DFT results

* Pt2 Te1 Y2 in P-6m2, no. 187, constrained to the Y2Ni2Te lattice: DFT-PBEsol (remark: doubtful) room-temperature resistivity 71 μΩ-cm
* BaAg3Ge in I4mm: PET-OMAD-S (machine-learned potential) B0 60 GPa
* Hf1 Mn3 Ti2 V6 in Immm, no. 71, (001)-plane biaxial strain: -1.2%: PET-OMat-S (machine-learned potential) lowest zone-centre optic mode frequency (negative when imaginary) 124.8 cm^-1
* F1 O3 Se1 Tl1 in P21/m, no. 11: DFT-PBEsol harmonic average of the effective mass of holes over crystal directions 1.456 m_e, highest Γ-point phonon frequency of the simulation cell 793.2 cm^-1
* Co4 Hf1 Ir1 in F-43m, no. 216: DFT-r2SCAN lowest zone-centre optic mode frequency (negative when imaginary) 113.2 cm^-1
* CaHg in Cmcm, on the lattice of CaZn: DFT-PBEsol electronic density of states near the Fermi level (within about 0.2 eV) 0.756 states/eV per atom, mean magnitude of the group velocity on the Fermi surface 4.447 10⁵ m/s
* Mo1 O8 Si1 Y2 in I-4, no. 82: r2SCAN+D3(BJ)-ATM (remark: doubtful) harmonic average of the effective mass of holes over crystal directions 4.076 m_e
* Al2 Mg1 O6 Si1 in R-3, no. 148: HSE06+BSE refractive index n at 589 nm with electron-hole interaction 1.789
* Ba1 F3 Fr1 in R3c, no. 161: N12 effective mass of electrons 0.45 m_e
* ordered Sc0.5In0.25Al0.25N in R-3m, no. 166, (0001)-plane biaxial strain: -1.5%: DFT-PBEsol (remark: without LO-TO splitting) top zone-centre optical mode 692 cm^-1
* Ag1 Cu1 P1 S4 in I-4, no. 82: AM05 (remark: doubtful: it includes the strain energy of another functional's geometry) ΔEf -0.2 eV/atom
* MgSnBr6 in R-3, +3% biaxial strain in the (0001) plane: DFT-HSE06 computed VBM–CBM gap 2.2 eV
* Bi3 P1 S2 in Immm, no. 71: DFT-PBEsol mean atomic volume 24 Å^3/atom
* Ge2 La1 O10 Sc2 Y1 in C2, no. 5: DFT-r2SCAN La–neighbour distance averaged over the 7 closest atoms 2.567 Å, Y–neighbour distance averaged over the 7 closest atoms 2.429 Å
* ordered Zn0.25Cd0.75Sb2 in P1, no. 1: DFT-PBEsol mean atomic volume 34 Å^3/atom
* ordered Cs0.5Na0.5HI2 in I422, no. 97: DFT-HSE06 (remark: without LO-TO splitting) top zone-centre optical mode 675 cm^-1
* ordered LiTa0.5Nb0.5O2 in P-6m2, no. 187, superlattice period 1 + 1: DFT (LDA) mean atomic volume 9 Å^3/atom
* ordered Ge0.5Si0.5C in P-6m2, no. 187, uniaxially strained by +0.5% along [1-100]: r2SCAN+D3(BJ) mean atomic volume 15 Å^3/atom
* Ba2 Ca1 O3 S3 Zn3 in R3, no. 146: optPBE-vdW ΔEf -2.0 eV/atom
* Mn1 S1 Te1 in F-43m, no. 216: HISS lowest zone-centre optic mode frequency (negative when imaginary) 111.7 cm^-1
* CaBi2SnO6 in R3, +0.5% uniaxial strain along [11-20]: DFT-PBEsol mean atomic volume 15 Å^3/atom
* Co6 Ga1 Ge4 Zn1 in P6/mmm, no. 191: PET-OMat-S (machine-learned potential) (remark: without LO-TO splitting) top zone-centre optical mode 363 cm^-1
* Ag1 K1 Te1 in P-62m, no. 189: BEEF-vdW computed VBM–CBM gap 0.0 eV
* Ge1 N2 Nb4 P1 in P-6m2, no. 187: PET-OMat-S (machine-learned potential) (remark: without LO-TO splitting) top zone-centre optical mode 470 cm^-1